Computed values

## Cd3Zn2S3Se2 in R3m, no. 160, uniaxial strain ∥ [1-100]: -3%
PBEsol results
electron effective mass: 0.10 m_e